Calculations on the initial uptake of bis(cyclopentadienyl)dimethylhafnium after the inhibitor acetic acid (100 Pa; a full layer wherever it stays) on clean W(110) vs. a-Si<sub>3</sub>N<sub>4</sub> bearing 4.3 NH<sub>2</sub>/nm² and 4.3 NH/nm² (precursor partial pressure 10 Pa) with transition-state theory on optB88-vdW//r²SCAN+rVV10 (no better than guessing on published processes) (remark: r2SCAN+rVV10 missed its lab check on sticking probabilities; first steps on ideal surfaces, not a film's selectivity; one patch of a glass that a learned potential made; the slab has a lower form; this approach missed its lab check on selectivity; uptake on Si3N4 is rough; uptake on W(110) may be too low) yield a log10[uptake rate on W(110) / uptake rate on Si<sub>3</sub>N<sub>4</sub>] at 150 °C of -65.9, a log10[uptake rate on W(110) / uptake rate on Si<sub>3</sub>N<sub>4</sub>] at 250 °C of -53.5 and a log10[uptake rate on W(110) / uptake rate on Si<sub>3</sub>N<sub>4</sub>] at 350 °C of -45.1.

Calculations on a free-standing 0.57 nm thick (110) film of copper dialuminide (I4/mcm) (5 atomic planes, both surfaces truncated at the Al plane 1.35 Å above the next Al plane, current in the [1-1-1] direction at 300 K) with PBEsol on rescaled r²SCAN geometries (remark: not checked against measurements) yield a ballistic conductance normalised to width of 8.17 G₀/nm, a ballistic conductance per unit cross-sectional area of 1.12 ×10¹⁵ S/m², a bulk-normalized ballistic conductance per area of 1.14 and a conductivity relative to bulk at the same constant relaxation time of 0.799.

With binary-encounter-Bethe (BEB) theory on Hartree-Fock orbitals with an ωB97M-V threshold, we obtain for gaseous Rh(C2H4)2 (name: bis(ethylene)rhodium) (remark: not checked against measurements; Hartree-Fock's electronic state may differ from DFT's) a total electron-impact ionization cross section Q<sub>ion</sub>(8 eV) of 0.0815 Å², a total electron-impact ionization cross section Q<sub>ion</sub>(10 eV) of 0.609 Å², a total electron-impact ionization cross section Q<sub>ion</sub>(12 eV) of 1.76 Å², a total electron-impact ionization cross section Q<sub>ion</sub>(15 eV) of 3.75 Å², a total electron-impact ionization cross section Q<sub>ion</sub>(20 eV) of 7.28 Å² and a total electron-impact ionization cross section Q<sub>ion</sub>(30 eV) of 12.3 Å².

With r²SCAN+rVV10, we obtain for an unsupported 10-cation-layer slab model of the rutile (P42/mnm) TiO<sub>2</sub> (001) surface (clean slab with optimized in-plane lattice vectors, areas as cleaved) (remark: not checked against measurements; the k-mesh can miss a band edge) an average ionization potential of the two surfaces of 6.30 eV, a mean of the top- and bottom-surface EAs of 3.71 eV and a calculated bandgap (counting any surface states) of 2.6 eV.

With PBE0-D3(BJ)/SMD//B3LYP-D4, we obtain for the aqueous cleavage of the Si-H bond of Si(SiH3)(CH3)(OH)-H (a cluster model of silicon with carbon) by OH⁻ (3 further explicit waters, etchant at 1 mol/L, an alternative to the lowest path found, associative path) (remark: this method missed its lab check) a ΔG‡ at 25 °C (maximum rise in G from the reactants or any prior minimum) of 58.5 kJ/mol.

With HSE06 on r²SCAN geometries, we obtain for an O atom (bonded to 1 In and 2 Ga; 3.10 Å from the defect) at interstitial H (charge +1; as a hydroxyl; nearest metals In at 2.7 Å, Ga at 2.7 Å, In at 2.7 Å, Ga at 2.8 Å and In at 2.9 Å) in amorphous In-Ga-O with In:Ga = 1:1 (remark: such values missed their lab check; a learned potential made the glass; includes a lasting rearrangement of the glass) a NQCC C_Q for ¹⁷O of 3.87 MHz.

Calculations on the elementary step BH<sub>2</sub>N(C(CH<sub>3</sub>)(NCH(CH<sub>3</sub>)<sub>2</sub>))(CH(CH<sub>3</sub>)<sub>2</sub>)* → BH<sub>2</sub>* + iPr-AMD* over Co(0001) (iPr-amd: N,N'-diisopropylacetamidinate) with harmonic transition-state theory on optB88-vdW//rev-vdW-DF2 (remark: the same calculation in rev-vdW-DF2 missed its lab check on barriers) yield a decadic logarithm of the forward rate coefficient in s⁻¹ at 200 °C of 3.6, a decadic logarithm of the forward rate coefficient in s⁻¹ at 300 °C of 5.4, a decadic logarithm of the forward rate coefficient in s⁻¹ at 400 °C of 6.6, a log10 of the reverse rate constant in s⁻¹ at 300 °C, per site at unit coverages of 10.0 and a log10 of the reactive uptake coefficient per gas-surface collision at T = 300 °C of 0.0.

With r²SCAN on r²SCAN+rVV10 geometries, we obtain for intact adsorbed GeH4 on clean (001) face of TiSi<sub>2</sub> in the C54 structure (adsorbate coverage of 0.64 per nm²) (remark: the thin slab distorts; the surface is metastable, as it has a lower form; partly dissociated, with a bond stretched by over 18%; at best metastable, as a reacted form is lower) a work function with the adsorbate present of 3.99 eV.

Calculations on the reaction Ir(acac)(CO)2* → Ir(acac)(CO)* + CO* on Ir(111) precovered with 7.4 O per nm² (1.61 nm² cell, acac: acetylacetonate) with rev-vdW-DF2 yield a d(Ir–C) at the transition state for the bond being cleaved of 3.00 Å, a rigid-slab imaginary frequency at the first-order saddle point, given as a positive number of 48 cm-1 and a net Bader charge of the adsorbate at the transition state of 0.12 e.

With RPBE, we obtain for the Σ31 (7-32)[11-2] symmetric tilt grain boundary in fcc Al (remark: not checked against measurements) a W<sub>sep</sub> (work of separation) of 1.37 J m⁻².

With r²SCAN+rVV10, we obtain for monoclinic (P21/c) Hf0.5Zr0.5O2 with Mg on 3.12% of the cation sites and compensating vacancies on 1.56% of the O sites (clamped to the polar phase's (001) plane at +3% biaxial strain, in its own lowest orientation, one quasi-random Zr16Hf15MgO63 cell) an average volume per cation of 35.18 Å³ and a σ<sub>∥</sub> (mean in-plane stress, tensile positive) of 3.9 GPa.

Calculations on the reaction MoOF4(g) + 3 CO(g) → Mo(s) + 2 CF2O(g) + CO2(g) with optB88-vdW//rev-vdW-DF2 (remark: this method missed its lab check, putting depositions too far uphill) yield an electronic energy of reaction of 0.99 eV, a free energy change of the reaction at 200 °C, 1 bar of each gas of 2.07 eV, a free energy change of the reaction at 300 °C, 1 bar of each gas of 2.26 eV and a free energy change of the reaction at 400 °C, 1 bar of each gas of 2.45 eV.